Simulation summary

r2SCAN run on Mn2IrGe (manganese iridium germanide) (P4/mmm, tetragonal) finished: frequency of the lowest Γ-point optical mode (negative values denote imaginary frequencies) = 134.2 cm^-1
HSE06 run on Hg3ZnSe2Te2 (Amm2, orthorhombic) finished: calculated min. direct gap = 0.205 eV
B1WC run on sinoite (Si2N2O) finished: calculated min. direct gap = 6.503 eV
MACE-MPA-0 (machine-learned potential) run on Ca2Cu2PAs (P-6m2, hexagonal), -1.6% [1-100] uniaxial strain finished: frequency of the lowest Γ-point optical mode (negative values denote imaginary frequencies) = 82.10 cm^-1